First-principles data

compound & method & remark & log10 of the backward rate constant in site⁻¹ s⁻¹ at 300 °C and unit coverages \\
\hline
the reaction SiHCl* → SiH* + Cl* on Mo(111) & harmonic transition-state theory on RPBE//rev-vdW-DF2 & no saddle, as the path falls straight to the products; a reactant or product has no intact minimum & -1.8 \\